{"formula": "SnIn4Se2S6", "sg": "Cm", "case": "interstitial Ag (Ag_i)", "xc": "r2SCAN meta-GGA", "change in cell volume induced by one extra silver atom [Å^3]": 22.8, "Ag-induced change in net cell magnetic moment (one atom added) [μB]": 0.00}
{"formula": "SnMg22Te24", "sg": "Amm2", "case": "interstitial Ag (Ag_i)", "xc": "r²SCAN+rVV10", "change in cell volume induced by one extra silver atom [Å^3]": 23.0, "Ag-induced change in net cell magnetic moment (one atom added) [μB]": 0.00}